Simulation summary

We ran HSE06 on Ru3Sc4Si (space group P4/mmm) (remark: doubtful: it includes the strain energy of another functional's geometry) and found that its ΔHf is -0.77 eV/atom. When a neutral Co-on-Ni antisite (site 5 of 5) in Co3Ni5 (space group Pmm2) (32-atom cell) is calculated with r2SCAN, the average outward displacement of the defect's nearest neighbors is -0.002 angstrom and the maximum change in position of a host atom is 0.016 angstrom. We ran PBEsol on a neutral fluorine self-interstitial in VMgF6 (space group R-3) (relative to the pure elements, supercell of 32 atoms) and found that its formation enthalpy is -1.02 eV. When germanium substituting for arsenic in In2PAs (space group P4/mmm) (substituted fraction x = 1/8) is calculated with LDA, the near-Fermi-level density of states (DOS, window half-width ≈ 0.4 eV) is 0.528 states/eV per atom. We ran r2SCAN+SOC on a neutral Ca vacancy in Ca4MgAg3 (space group P4/mmm) (32-atom cell) and found that its near-Fermi-level density of states (DOS, window half-width ≈ 0.4 eV) is 0.655 states/eV per atom. We ran PBEsol on a neutral manganese-on-lanthanum antisite defect in lanthanum manganese oxide (LaMnO3) (space group Pnma) (relative to the pure elements, supercell of 40 atoms) (remark: doubtful) and found that its formation enthalpy is 5.93 eV. We ran HSE06 on the GaCuZr4(101) surface (space group P4/mcc) (t_film = 6.1 Å) and found that its theoretical VBM–CBM gap is 0.00 eV. We ran rMS-RPBEl on the BiNb5(100) surface (space group Cmmm) (t_film = 6.9 Å) (remark: doubtful: it includes the strain energy of another functional's geometry) and found that its E_surf is 1.84 J m⁻². When the (010) face of gadolinium disilicate (Gd2Si2O7) (space group P2_1/c) (t_film = 5.5 Å) is calculated with HISS, the electron affinity χ is 1.67 eV. When HgNaSe (space group C2/m) is calculated with GW (G0W0 from r2SCAN), the theoretical smallest valence-to-conduction band gap at the same k-point is 2.662 eV. We ran PBEsol on 1T-niobium(IV) selenide and found that its near-Fermi-level density of states (DOS, window half-width ≈ 0.4 eV) is 0.543 states/eV per atom. When a neutral aluminum-on-iridium antisite defect in Al3RhIr2Zr3 (space group P31m) (relative to the pure elements, supercell of 27 atoms) is calculated with PBEsol, the formation enthalpy is 1.30 eV. We ran LDA on Mg2TaN3 (space group C2/m) and found that its conduction-band effective mass is 0.39 m_0. When the BiPdAs(001) surface (space group P2_13) (t_film = 9.5 Å) is calculated with SCAN+rVV10, the theoretical VBM–CBM gap is 0.00 eV. When a (11-20)-oriented slab of SnPbTe2 (~9 Å slab cut parallel to {110} of the cubic parent structure, with Se occupying the outermost Te sites) is calculated with N12, the IP is 4.27 eV. We ran PBEsol on a neutral magnesium-on-nickel antisite defect in NiMgF5 (space group C2/c) (relative to the pure elements, supercell of 28 atoms) (remark: not the ground state) and found that its formation enthalpy is -4.97 eV.